{"formula": "L12 Ni3Fe", "sg": "Pm-3m", "case": "Ga substituting for Fe, 1 in 8", "xc": "r²SCAN", "substitution energy E_sub [eV]": -0.56}
{"formula": "SrYPb6", "sg": "Fm-3m", "case": "Ag substituting for Pb, 1 in 24", "xc": "MACE-MPA-0 (machine-learned potential)", "substitution energy E_sub [eV]": 0.27}
{"formula": "NiZnAs", "sg": "#216", "case": "point defect v_As⁰, 24-atom cell, from the pure elements", "xc": "GGA-PBEsol", "E_form [eV]": 2.61}
{"formula": "ZrCoNiZn(110)", "sg": "#216", "case": "8.5 Å film", "xc": "HSE06", "remark": "doubtful: it includes the strain energy of another functional's geometry", "surface energy [J/m^2]": 1.83}